| formula | symmetry | method | remark | energy relative to the composition-weighted average of PtPdNi₂Ge₄ and PtPdNi₂Si₄ in their Pm forms [meV per atom] |
|---|---|---|---|---|
| monoclinic PtPdNi₂Si₃Ge | Pm, no. 6 | LAK | doubtful: it includes the strain energy of another functional's geometry | 2.397 |